Computed values

the (0001) NpPd<sub>3</sub> surface (space group P6<sub>3</sub>/mmc) (film thickness 7.1 Å) was studied in PBEsol, where its work function Φ equals 4.0 eV. Within PBEsol, the (100) surface of BaMgCu (space group P4/nmm) (8.7 Å film) is found to have a work function Φ of 2.9 eV. Within r²SCAN, the (101) Sc<sub>5</sub>Pt<sub>4</sub>Zn surface (space group P4/mmm) (film thickness 13.0 Å) is found to have a work function Φ of 3.9 eV. the (11-20) Ta<sub>2</sub>Nb<sub>2</sub>CN surface (space group P3m1) (film thickness 9.3 Å) was studied in HSE06, where its work function Φ equals 3.4 eV. Within HISS, a (010) surface slab of Y<sub>2</sub>Ni<sub>2</sub>Sn (film thickness ~11 Å) is found to have a work function Φ of 3.7 eV. A (001) surface slab of ZrTiSn (about 8 Å thick, orientation given in the ordered crystal's axes, with silicon in place of the outermost tin) was studied in MS-B86bl, where its work function Φ equals 3.2 eV. Within HSE06, a (110) film of LaY4Au5 (about 10 Å thick, with Ni for the outermost Au) is found to have a work function Φ of 2.9 eV. Within PBEsol, the (10-10) NaHoS<sub>2</sub> surface (space group R-3m) (film thickness 4.5 Å) (remark: not the ground state) is found to have a work function Φ of 4.5 eV. Within optB88-vdW, the (11-20) ordered Hf<sub>0.5</sub>Ti<sub>0.5</sub>N surface (space group R-3m) (film thickness 4.6 Å) is found to have a work function Φ of 3.6 eV. the (110) Co<sub>4</sub>NiIn<sub>5</sub> surface (space group P4/mmm) (film thickness 4.4 Å) was studied in r²SCAN, where its work function Φ equals 4.3 eV. Within rVV10, an isolated sheet of ordered Hf<sub>0.5</sub>Ti<sub>0.5</sub>S<sub>0.5</sub>Se<sub>1.5</sub> (space group Pm) (3-layer stack) is found to have a work function Φ of 5.5 eV. the (100) MnNi<sub>2</sub>Cu surface (space group I4/mmm) (film thickness 7.2 Å) was studied in PBEsol, where its work function Φ equals 4.7 eV. The (100) surface of Sc5SnTe5 (space group C2/m) (12.2 Å film) was studied in PBEsol, where its work function Φ equals 4.0 eV. A (010) surface slab of Ir<sub>2</sub>Pt (ca. 12 Å thick, outermost iridium exchanged for cobalt) was studied in r²SCAN (remark: doubtful), where its work function Φ equals 5.0 eV. The (0001) surface of Ru3Co (space group P63/mmc) (4.2 Å film) was studied in MS0 (remark: doubtful), where its work function Φ equals 5.1 eV. the (10-10) Sc<sub>3</sub>NiAl<sub>3</sub>Si<sub>2</sub> surface (space group P-62m) (film thickness 17.0 Å) was studied in PBEsol, where its work function Φ equals 3.5 eV.